Simulation summary

monolayer HfSe2 on a polar monolayer of α-In2Se3-type In2Te3, 2×2 on √3×√3 cells, rotated by 30°, the polar layer strained to fit, the polar layer's dipole towards HfSe2, which lies on its fourfold side; rev-vdW-DF2 (remark: not checked against measurements; rough, as the gap is nearly or fully closed); V(top vacuum) − V(bottom vacuum) 0.387 V
monolayer boron phosphide on a polar monolayer of α-In2Se3-type Ga2Se3, 2×2 on √3×√3 cells, rotated by 30°, the polar layer strained to fit, the polar layer's dipole towards boron phosphide, which lies on its fourfold side; HSE06-D3(BJ) on r²SCAN+rVV10 geometries (remark: not checked against measurements); V(top vacuum) − V(bottom vacuum) 1.441 V
α-In$_{2}$Se$_{3}$-type single layer of GaInSe$_{2}$Te whose five atomic planes run Se, Ga, Te, In, Se from the bottom up, polarization-flipped form with the fourfold metal on top, at the lattice of the polar form with the fourfold metal at the bottom; PBEsol (remark: not checked against measurements); V(top vacuum) − V(bottom vacuum) 0.918 V
α-In$_{2}$Se$_{3}$-type single layer of GaInSeTe$_{2}$ whose five atomic planes run Te, Ga, Se, In, Te from the bottom up, polarization-flipped form with the fourfold metal on top, at the lattice of the polar form with the fourfold metal at the bottom; r2SCAN (remark: not checked against measurements; the reversed form is unstable); V(top vacuum) − V(bottom vacuum) 0.821 V
monolayer PtS2 on a polar monolayer of α-In2Se3-type Ga2Te3, 2×2 on √3×√3 cells, rotated by 30°, the polar layer strained to fit, the polar layer's dipole towards PtS2, which lies on its fourfold side; rev-vdW-DF2 (remark: not checked against measurements; rough, as the gap is nearly or fully closed); V(top vacuum) − V(bottom vacuum) 0.351 V